Computed values

nitrogen dangling bond with two N–Si back bonds near the interface between SiO$_{2}$ and Si$_{3}$N$_{4}$, 3.7 Å from interface 2 on the amorphous Si$_{3}$N$_{4}$ side by HISS (remark: one site in one model; shallow levels aren't counted; the defect moves or rebonds away from this site) → stable charge state at the VBM of amorphous Si$_{3}$N$_{4}$ 2 e, equilibrium charge state at E$_{F}$ = E$_{C}$ in a-Si$_{3}$N$_{4}$ -1 e